DFT results

A full inhibitor layer of acetylacetone (enol) (bound by Hacac → C5H7O2* + ½ H2) on bare Pt(111) surface (in-plane cell area 1.67 nm², areal density of 2.4 molecules/nm²) was studied in r²SCAN+rVV10 (remark: the first product reacted further), where its mean d_C-Pt at the adsorbate-surface interface equals 2.14 Å, its average total Bader charge of the largest chemisorbed fragment of a molecule equals 0.04 e and its dipole moment change per cell with respect to the uninhibited surface (positive end outward = positive) equals 1.54 e Å.